Calculated properties

CCSD(T)//ωB97X-D3(BJ) gives the protolytic elimination of HF from Ta(OH)3F2 + H2O to form Ta(OH)4F in the gas phase (remark: the same calculation in ωB97M-V missed its lab check on transition metals' reaction enthalpies) a reaction enthalpy ΔHr (298 K) of 34.0 kJ mol⁻¹.
PBEsol on HSE06 geometries predicts that the Fe–P complex (Fe_{Ga}–P_{N}) in gallium(III) nitride (GaN) (charge 0, spin 5/2, about C3v symmetry, nucleus: P with 3 Ga at 2.22 Å and 1 Fe at 2.25 Å, part of the defect, 2.25 Å from the atom with the most spin) has a N↑ − N↓ in the atom's Voronoi cell of 0.217 electrons.
PBEsol with a finer k-mesh on r2SCAN+rVV10 geometries gives a shorted capacitor of wurtzite AlN (0001) between Ti-ended TiN(111) electrodes (8 cation planes thick, rock-salt TiN strained to fit the film, abrupt single-domain model, with 1/3 N added for each outermost cation at its top interface, polarized away from the top interface) (remark: the same calculation in HSE06 missed its lab check) a Φn (P pointing away from the interface) of 2.53 eV, an EC − EF at the interface that the polarisation points towards of 2.09 eV, a φBp at the interface where P points from the electrode into the film of 1.68 eV and a hole barrier height for polarization directed toward the interface of 2.12 eV.
harmonic transition-state theory on optB88-vdW//rev-vdW-DF2 gives SiF2I(a) → SiFI(a) + F(a) on CoSi2(110)-Co/Si (remark: the same calculation in rev-vdW-DF2 missed its lab check on barriers) a log10(kf/s⁻¹) at 200 °C of 3.9, a log10(kf/s⁻¹) at 300 °C of 5.5, a log10(kf/s⁻¹) at 400 °C of 6.5 and a log10 of the reverse reaction rate per site in s⁻¹ at unit coverages and 300 °C of 9.8.
r2SCAN meta-GGA predicts that interstitial F in Ta4N3 (space group I4/mmm) (under 1 bar each of HF and H2, if no compound forms) (remark: not checked against measurements) has a log10 of the equilibrium concentration of dissolved F in atoms per host atom at 100 °C of -42.6, a log10 of the equilibrium concentration of dissolved F in atoms per host atom at 400 °C of -25.6 and a log10 of the equilibrium concentration of dissolved F in atoms per host atom at 800 °C of -17.6.
TASK predicts that V_O with added S near the a-Al2O3/a-InGa3Zn2O8 interface (a-Al2O3 side of interface 1, d = 0.7 Å) (remark: one site in one model; shallow levels aren't counted; the passivant doesn't stay bonded at the defect; the defect moves or rebonds away from this site; includes a wider rearrangement of the stack; a more oxidized form may be more stable; its depth differs with its charge) has a stable charge state at the a-InGa3Zn2O8 VBM of 6 e.
r2SCAN meta-GGA gives an In atom (bonded to 6 O at 2.10 to 2.27 Å) in amorphous In2O3 (defect-free, quenched sample 7) (remark: such values missed their lab check, which had only other elements; a learned potential made the glass) a C_Q(¹¹⁵In) of -169 MHz and an EFG tensor asymmetry of 0.72.
r2SCAN on HSE06 geometries gives the vanadium interstitial in germanium (Ge) (at the measured lattice, charge +2, spin 3/2, about Td symmetry, nucleus: Ge with 4 Ge at 2.45 to 2.52 Å and 1 V at 2.86 Å, 2.86 Å from the atom with the most spin, mean of 6 alike) (remark: the isotropic part lacks core polarization) an isotropic ⁷³Ge hyperfine constant of -0.81 MHz and an anisotropic ⁷³Ge hyperfine coupling constant b (A∥ = a + 2b) of -1.23 MHz.